## OsCsTeO₆ [P4₁22, #91], gap: HSE06, wavelength: 589, thickness: 500
r²SCAN+rVV10 results
computed Kane energy E_P of the lowest direct interband transition: 0.04 eV

## alpha-BiI, gap: HSE06, wavelength: 589, thickness: 500
r²SCAN+D4 results
computed Kane energy E_P of the lowest direct interband transition: 0.00 eV

## PbO₂H₂ [Pna2₁, #33], gap: HSE06, wavelength: 589, thickness: 500
r²SCAN+rVV10 results
computed Kane energy E_P of the lowest direct interband transition: 1.93 eV

## zinc-blende CoO [F4̄3m, #216], gap: HSE06, wavelength: 589, thickness: 500
r²SCAN+U results
computed Kane energy E_P of the lowest direct interband transition: 0.17 eV

## NaCa4As3 [P1], gap: HSE06, wavelength: 589, thickness: 500
r²SCAN results
computed Kane energy E_P of the lowest direct interband transition: 1.44 eV

## Sr2FeH6 [Fm-3m], gap: G0W0, wavelength: 589, thickness: 500
r²SCAN results
computed Kane energy E_P of the lowest direct interband transition: 0.00 eV

## MgIn2S4 [Imma], gap: G0W0, wavelength: 450, thickness: 500
r²SCAN results
computed Kane energy E_P of the lowest direct interband transition: 1.98 eV

## PdGeF₈ [C2, #5], gap: HSE06, wavelength: 589, thickness: 500
r²SCAN results
computed Kane energy E_P of the lowest direct interband transition: 0.01 eV

## double perovskite GaAgCs₂Br₆ [Fm3̄m, #225], gap: HSE06, wavelength: 589, thickness: 500
r²SCAN+rVV10 results
computed Kane energy E_P of the lowest direct interband transition: 0.00 eV

## TiOI [Pmmn, #59], gap: HSE06, wavelength: 589, thickness: 500
r²SCAN+U+rVV10 results
computed Kane energy E_P of the lowest direct interband transition: 0.00 eV

## CsLu3As2Se2 [R-3m], gap: HSE06, wavelength: 800, thickness: 500
r²SCAN+rVV10 results
computed Kane energy E_P of the lowest direct interband transition: 2.98 eV

## NbCl₅ [P1̄, #2], gap: HSE06, wavelength: 589, thickness: 500
r²SCAN+rVV10 results
computed Kane energy E_P of the lowest direct interband transition: 0.01 eV

## Au₃La₃Sb₄ [I4̄3d, #220], gap: HSE06, wavelength: 589, thickness: 500
r²SCAN+rVV10 results
computed Kane energy E_P of the lowest direct interband transition: 0.19 eV

## AuFeK₂F₆ [Fm3̄m, #225], gap: HSE06, wavelength: 589, thickness: 500
r²SCAN+U results
computed Kane energy E_P of the lowest direct interband transition: 0.00 eV

## NaGeCl₃ [R3̄, #148], gap: G0W0, wavelength: 589, thickness: 500
r²SCAN+rVV10 results
computed Kane energy E_P of the lowest direct interband transition: 1.44 eV

## InAgP₂Se₆ [P3̄1c, #163], gap: G0W0, wavelength: 475, thickness: 500
r²SCAN+rVV10 results
computed Kane energy E_P of the lowest direct interband transition: 0.00 eV

## Hg₂I₃Br [Pmm2, #25], gap: HSE06, wavelength: 589, thickness: 500
r²SCAN+D3 results
computed Kane energy E_P of the lowest direct interband transition: 1.21 eV

## vacancy-ordered double perovskite Rb2HfBr6 [Fm-3m], gap: HSE06, wavelength: 589, thickness: 500
r²SCAN+rVV10 results
computed Kane energy E_P of the lowest direct interband transition: 0.00 eV

## C₈H₆O₄S₂ [P1̄, #2], gap: HSE06, wavelength: 589, thickness: 500
r²SCAN+D4 results
computed Kane energy E_P of the lowest direct interband transition: 0.32 eV

## Sc₂ZnS₄ thiospinel, gap: G0W0, wavelength: 589, thickness: 500
r²SCAN+rVV10 results
computed Kane energy E_P of the lowest direct interband transition: 0.38 eV

## K2Tl4(CO3)3 [Cm], gap: HSE06, wavelength: 589, thickness: 500
r²SCAN results
computed Kane energy E_P of the lowest direct interband transition: 0.18 eV

## RbBF₄ [I4₁/amd, #141], gap: HSE06, wavelength: 280, thickness: 500
r²SCAN results
computed Kane energy E_P of the lowest direct interband transition: 0.00 eV

## monoclinic Tb₂O₃, gap: HSE06, wavelength: 589, thickness: 500
GGA-PBE results
remark: 4f levels left out
computed Kane energy E_P of the lowest direct interband transition: 0.02 eV

## K₂P₂S₆ [Immm, #71], gap: HSE06, wavelength: 589, thickness: 500
r²SCAN+rVV10 results
computed Kane energy E_P of the lowest direct interband transition: 0.00 eV